Simulation summary

compound	space group	system	theory	remark	result
AuBa	Pnma	relaxed using the r2SCAN functional, b the shortest axis and a the longest	r²SCAN with spin–orbit coupling	-	G/A (ballistic) across (111) 0.250 ×10¹⁵ S/m²
SrGaGe	P63/mmc	r2SCAN structure	LAK	-	G/A (ballistic) across (0001) 0.307 ×10¹⁵ S/m²; G/A (ballistic) across (10-10) 0.210 ×10¹⁵ S/m²; G/A (ballistic) across (11-20) 0.208 ×10¹⁵ S/m²; G/A (ballistic) across (10-11) 0.218 ×10¹⁵ S/m²
SnPdLa	P-62m	r2SCAN-relaxed structure	DFT-PBEsol	-	G/A (ballistic) across (0001) 0.228 ×10¹⁵ S/m²; G/A (ballistic) across (10-10) 0.114 ×10¹⁵ S/m²; G/A (ballistic) across (11-20) 0.115 ×10¹⁵ S/m²; G/A (ballistic) across (10-11) 0.217 ×10¹⁵ S/m²
NiAsSe	P213	r2SCAN structure	r²SCAN with spin–orbit coupling	-	G/A (ballistic) across (001) 0.484 ×10¹⁵ S/m²; G/A (ballistic) across (110) 0.440 ×10¹⁵ S/m²; G/A (ballistic) across (111) 0.449 ×10¹⁵ S/m²
MgOs3B4	Cmcm	r2SCAN structure, axes a < c < b	DFT-HSE06	-	G/A (ballistic) across (111) 0.434 ×10¹⁵ S/m²
AlZr3N	Cmcm	r²SCAN geometry, a < c < b setting	LAK	-	G/A (ballistic) across (001) 0.389 ×10¹⁵ S/m²; G/A (ballistic) across (100) 0.714 ×10¹⁵ S/m²; G/A (ballistic) across (010) 0.216 ×10¹⁵ S/m²; G/A (ballistic) across (110) 0.688 ×10¹⁵ S/m²; G/A (ballistic) across (101) 0.680 ×10¹⁵ S/m²; G/A (ballistic) across (011) 0.345 ×10¹⁵ S/m²
PdSe	P42/m	r2SCAN structure	LAK	its Fermi surface is small, so slight doping could change this greatly; it has a gap, or nearly one, in some functional, so may be no metal	G/A (ballistic) across (001) 0.00729 ×10¹⁵ S/m²; G/A (ballistic) across (100) 0.00644 ×10¹⁵ S/m²; G/A (ballistic) across (110) 0.00645 ×10¹⁵ S/m²; G/A (ballistic) across (101) 0.00676 ×10¹⁵ S/m²; G/A (ballistic) across (111) 0.00663 ×10¹⁵ S/m²
Sn2K	P63/mmc	r2SCAN-relaxed structure	LAK	-	G/A (ballistic) across (0001) 0.379 ×10¹⁵ S/m²; G/A (ballistic) across (10-10) 0.428 ×10¹⁵ S/m²; G/A (ballistic) across (11-20) 0.448 ×10¹⁵ S/m²; G/A (ballistic) across (10-11) 0.451 ×10¹⁵ S/m²